Within WC, V in Im-3m is found to have a density of states N(E) averaged over approximately E_F ± 0.2 eV of 1.799 states/eV per atom and a ⟨v_F⟩ of 3.948 10⁵ m/s.
The (001) face of Mg5In2Sn2 in C2/m (6.2 Å thick film) was studied in HSE06 (remark: doubtful), where its density of states N(E) averaged over approximately E_F ± 0.2 eV equals 0.360 states/eV per atom.
Within r2SCAN, PtNiGe2 in P21/m is found to have a density of states N(E) averaged over approximately E_F ± 0.2 eV of 0.357 states/eV per atom.
The (10-10) face of Hf5In in P-62m (4.7 Å thick film) was studied in r2SCAN+D3(BJ), where its density of states N(E) averaged over approximately E_F ± 0.2 eV equals 1.809 states/eV per atom.
Within r2SCAN, the (110) face of Nb8In in I4/mmm (6.9 Å thick film) is found to have a density of states N(E) averaged over approximately E_F ± 0.2 eV of 1.376 states/eV per atom.
Within r2SCAN, the (10-10) face of Nb2RuCo3 in P63/mmc (8.2 Å thick film) is found to have a density of states N(E) averaged over approximately E_F ± 0.2 eV of 1.004 states/eV per atom, a near-E_F spin polarization of -17.73 % and a largest atomic spin magnetic moment of 1.784 μB.
Within HSE06, the (110) face of ordered Zr0.8Ti0.2N in I4/m (15.1 Å thick film) is found to have a density of states N(E) averaged over approximately E_F ± 0.2 eV of 0.317 states/eV per atom.
Within LDA, the (10-10) face of FeCoNi2 in P-3m1 (8.5 Å thick film) is found to have a density of states N(E) averaged over approximately E_F ± 0.2 eV of 1.144 states/eV per atom, a near-E_F spin polarization of -69.57 % and a largest atomic spin magnetic moment of 2.725 μB.